* bare Cu(111), C atom (bonded to 2 H and 2 C; one of 2 alike) of intact adsorbed tricarbonyl(1,3-cyclohexadiene)ruthenium, coverage 1.14 per nm²: RPBE ΔSCF on r2SCAN+rVV10 geometries (remark: not checked against measurements; at best metastable, as a reacted form is lower; the hole is probably overscreened in this small cell; a charge-transfer final state, so the main line may lie higher) core-level C 1s binding-energy shift (relative to C bonded to 2 H and 2 C in gaseous Ru(chd)(CO)3, after adding the adsorbate-free surface's work function) -0.58 eV
* Si(110) surface with all other sites capped by H, band of the Si-H stretch of SiH bonded to three Si (2 modes per cell) at the reacting site after the step SiH2Cl* → SiH* + HCl(g) (at two bonded surface atoms (Si-SiH2Cl and Si-H)), lateral cell size 1.3 nm²: rev-vdW-DF2 (remark: the product may have lower forms) mean harmonic wavenumber weighted by IR intensity 2073 cm⁻¹
* amorphous Al₂O₃ with 7.2 OH per 100 Å² of surface, reaction [C6H5N]H* + AlMe2(OiPr) → [C6H5N]AlMe(OiPr)* + CH4 (AlMe2(OiPr) = isopropoxodimethylaluminium) at a full inhibitor layer of aniline (bound by aniline + OH* → C6H6N* + H2O; 4.5 per nm²), less one molecule per cell,, surface cell area 1.11 nm², p = 10 Pa: transition-state theory on HSE06-D3(BJ)//r2SCAN+rVV10 (remark: not checked against measurements; one patch of a glass that a learned potential made; the slab has a lower form; with estimated vibrations) log k (base 10, k in s⁻¹) for the surface reaction from the adsorbed state at 250 °C 3.1
* beta-silicon nitride, C–C defect pair (C_Si–C_Si), charge +1, Cs symmetry, local vibrational mode: the highest of 5, mainly a stretch of N-C: r²SCAN fraction of the mode's kinetic energy on the defect C atom that is closer to its nearest N 0.62, mode kinetic energy fraction on N at 1.37 Å from the defect's C 0.26, mode kinetic energy fraction on N at 1.41 Å from the defect C atom (higher value of 2 such neighbors) 0.02, fraction of the mode's kinetic energy on an N atom 1.41 Å from the defect's C (smaller fraction of 2 such atoms) 0.02, vibration angle from the c-axis for the defect C atom that is closer to its nearest N neighbor 89 °
* Ru (ruthenium) (space group P6₃/mmc), substitutional Mo dopant (Mo_Ru): RPBE on r2SCAN geometries (remark: not checked against measurements) dissolution energy of Mo, referenced to bulk Mo -0.24 eV
* a-InGaZnO₄ functionalized with OH at 6.9 groups/nm², surface O atom (bonded to Mo of the adsorbate; 1.9 Å above the adsorbate-free surface's top heavy atom) beside reacted MoF6 (turned into F6MoO (with O from the slab, on In and Zn)), coverage = 0.86/nm2: PBEsol ΔSCF on r2SCAN+rVV10 geometries (remark: its lab check passed, but had no case like this; one small patch, and a learned potential made the glass; the surface is metastable, as it has a lower form; other products may be lower; less sure, as electrons probably drifted into a level that the hole pulls down) EB(O 1s) (adsorbate-free surface E_vac = 0, calibrated to one experimental line) 536.74 eV, O 1s BE shift from the substrate signal 2.10 eV
* m-HfO₂ (1̄11) slab in vacuum (P21/c, 10 cation layers), clean surface: PBEsol on r2SCAN+rVV10 geometries (remark: not checked against measurements) surface energy per unit area (mean of both faces) 1.17 J m-2, energy with respect to the bulk monoclinic (P21/c) phase 159.7 meV per cation, absolute vacuum-level difference between the two surfaces 0.00 eV
* Cu native-oxide surrogate, Cu₂O(100) with 5.6 bridging OH per square nanometer, trimethoxy(propyl)silane adsorbed, lateral cell area: 1.43 nm²: rev-vdW-DF2//r2SCAN+rVV10 (remark: not checked against measurements) E_ads of the molecule (negative = bound) -0.92 eV
* thermal ALD of NbSi2 on Si-terminated NbSi2(10-12) from NbCl5, then SiH4, then H2, doses: 10 Pa for 2 s then 100 Pa for 10 s then 100 Pa for 10 s, with 5 s purges: a mean-field microkinetic model on r2SCAN+rVV10//rev-vdW-DF2 (worse than guessing on published processes) (remark: this model missed its lab check; some by-products' volatility is assumed; saturation is unsure, as dense layers rebuild the surface; no growth of NbSi2; that may be false, as this functional puts deposition too far uphill; the outcome rests on a by-product's vapour pressure, which is very unsure) net growth per cycle of niobium at a deposition temperature of 100 °C 0.00 atoms/nm², net growth per cycle of silicon at a deposition temperature of 100 °C 0.00 atoms/nm²
* SiMe3(OEt) adsorbed on bare α-MoO3(010), molecularly adsorbed at 0.77 per nm²: RPBE-D3//r2SCAN+rVV10 (remark: not checked against measurements; the gap nearly closes, so it's sensitive to the cell and method; at best metastable, as a reacted form is lower in r2SCAN+rVV10) adsorption energy E_ads (negative = exothermic) -0.37 eV
* α-cristobalite SiO2(101) with 4.9 single silanols per nm², reaction O-Ru(C5H5)(CO)2* + H2O → O-Ru(OH)(CO)2* + CpH (co-reactant's ligand exchange; following O-H* + RuCpEt(CO)2 → O-Ru(C5H5)(CO)2* + C2H6; the grafted Ru is bonded to one O of the surface), 1.63 nm² cell: r2SCAN+rVV10 net charge of the reacting Ru atom from Bader analysis of the transition state 1.23 e, net charge of the reacting O atom from Bader analysis of the transition state -1.14 e, net charge of the reacting H atom from Bader analysis of the transition state 0.40 e
* rutile-type TiO₂–GeO₂ superlattice with (001) interfaces, fully relaxed C2/m cell, repeat of 5 + 1 cation layers: DD-PBE0 on r2SCAN+rVV10 geometries (remark: not checked against measurements) theoretical band gap 3.08 eV
* step in which adsorbed ScI₃ and adsorbed AlI₂ react to give adsorbed AlI₃ and adsorbed ScI₂ on Al/Sc-terminated Al₃Sc(111): RPBE//rev-vdW-DF2 (remark: this method puts whole depositions too far uphill) ΔEr (each adsorbed species calculated separately) 0.68 eV
* gas-phase dissociation ZnMePh → ZnMe + Ph: B2GP-PLYP-D3(BJ)//ωB97X-D3(BJ) (remark: not checked against measurements) dissociation energy at 0 K 3.59 eV
* aniline adsorbed on W(110), with half a layer of O in threefold hollows (2×1), molecularly adsorbed at 0.88 per nm²: r2SCAN+rVV10 (remark: not checked against measurements) adsorption energy E_ads (negative = exothermic) -1.35 eV
* HiPr-amd adsorbed on Al/Ni-terminated NiAl(110), HiPr-amd: N,N'-diisopropylacetamidine: optB88-vdW//rev-vdW-DF2 (remark: the same calculation in rev-vdW-DF2 missed its lab check on binding energies) ΔG of adsorption at 200 °C and a pressure of 10 Pa, harmonic adsorbate model -0.08 eV, ΔG of adsorption at 300 °C and a pressure of 10 Pa, harmonic adsorbate model 0.22 eV, ΔG of adsorption at 400 °C and a pressure of 10 Pa, harmonic adsorbate model 0.51 eV
* one added water molecule (whole or as two hydroxyls) in amorphous In-Zn oxide (In:Zn = 5:1), at a site beside a void where it rests at charge 0 as two hydroxyls, with O bonded to In at 2.23 Å, In at 2.32 Å, In at 2.50 Å, and O bonded to In at 2.14 Å, In at 2.31 Å, In at 2.41 Å, Fermi level at the conduction band minimum, against water vapour: DD-PBE0 (remark: a learned potential made the glass; not checked against measurements, and a related check on crystals missed; without dispersion; one site in one model) formation energy in charge state 0 -0.78 eV
* CdBa (space group Pm3̄m): PBEsol a-axis length 4.149 Å; vs observed: a = 4.213 Å (B2)
* hcp Ru(0001) / 7 atomic planes of hcp Ti(0001) / hcp Ru(0001) junction, layers given from bottom to top, coincidence supercell of 16:13:16 surface cells, strain ≤ 1.5%, close-packed directions rotated by 14° then 14° from one crystal to the next: PBEsol (remark: the same calculation in r2SCAN missed its lab check; an idealized interface) work of adhesion Wad at the Ti/upper Ru interface 5.31 J m-2
* the gas-phase reaction TiCp(NMe2)3 + H2 → TiCpH(NMe2)2 + HNMe2: PBE0-D3(BJ) absolute wavenumber of the transition state's imaginary normal mode 1115 cm⁻¹, breaking H-H bond length in the transition state 0.968 Å, Ti···N separation in the TS structure for the bond undergoing scission 2.164 Å, internuclear distance of the partially formed N-H bond in the activated complex 1.378 Å, internuclear distance of the partially formed Ti-H bond in the activated complex 2.005 Å
* Zn-alloyed SrTiO₃ perovskite with 1 Zn on the Sr sublattice per 8 formula units, stress-free, space group Amm2, pseudocubic axes a ≤ b ≤ c: LDA (remark: the same calculation in PBEsol on the r2SCAN+rVV10 structure missed its lab check) ε∞ along a 6.26, b-axis optical permittivity 5.89, ε∞ along c 5.89
* amorphous Si₃₆N₂₂C₂₈H₅₄ (SiCN:H, [H] = 39 at.%), reaction Si-N + HCl → Si-Cl + H-N of one molecule with one Si-N bond, at one 1.77 Å bond picked for a low transition state, with the attacked Si bonded to 1 H, 1 N and 2 C, and the leaving N to 1 H and 2 Si at angles of 114° and 121° to the bond: r2SCAN on r2SCAN+rVV10 geometries (remark: barely checked against measurements; the glass is a bond-switching model; probably about 0.2 eV too low, to judge by coupled cluster on molecules; the highest of 2 saddles; a higher saddle may lie on the way) transition-state energy relative to the gas-phase molecule and pristine glass 0.08 eV, activation energy Ea from the lowest-energy pre-reaction state at the bond 0.26 eV
* monoclinic-phase WO₃(001) with no adsorbates, reaction SiMe3(NMe2) → SiMe3* + NMe2* (dissociative adsorption), 1.08 nm² slab cell: rev-vdW-DF2//r2SCAN+rVV10 (remark: r2SCAN+rVV10 missed its lab check on barriers; the path was followed in a higher electronic state) activation barrier from the adsorbed state 1.50 eV, transition-state energy relative to the separated reactants 0.86 eV, overall barrier height, largest energy difference between any state and a later, higher one 1.50 eV
* NiSbSe (space group P2₁3), DFT-r2SCAN optimised crystal structure: r²SCAN ρλ at constant λ 22.7 ×10⁻¹⁶ Ω m²